rev-vdW-DF2//r²SCAN+rVV10 predicts that the etch step *Ti + *OH + HBr(g) → *Ti-Br + H2O(g) (HBr turning OH into H2O) on hydroxylated anatase TiO$_{2}$(001), with 4.7 terminal OH per nm² (1.28 nm² cell) (remark: not checked against measurements; other bonds change too) has a lowest reaction energy found among the sites, separated reactants to separated products of -0.04 eV.